Calculated properties

## gaseous WCl4
ωB97M(2)//PBE0-D3(BJ) results
relative energy of the broken-symmetry singlet (triplet = 0): 29.0 kJ mol⁻¹

## pristine molybdenum (110) substrate, reacted SiMe2(NMe2)2 (split into C5H15N2Si (on Mo) and CH3 (on Mo)), adsorption density 0.89 nm⁻²
r2SCAN on r2SCAN+rVV10 geometries results
remark: other products may be lower
work function (WF) of the surface with the adsorbed species: 3.45 eV

## rs-Al0.83Sc0.17N with 50 cation% Ga, zero external stress, random alloy modelled by one Ga24Al16Sc8N48 SQS
HSE06 on r2SCAN+rVV10 geometries results
remark: the same calculation in r2SCAN+rVV10 missed its lab check
energy relative to the wurtzite phase: 501.2 meV per formula unit

## As-doped Si3Ge (P-4m2, 1.5×10²¹ cm⁻³, 12.5% of Ge sites substituted), ordered alloy, neutral dopants in a periodic supercell, undoped r2SCAN lattice parameters, without SOC
LAK on r2SCAN geometries results
remark: the same calculation in HSE06 missed its lab check
calculated energy gap change due to doping, between the band edges of host character: -0.107 eV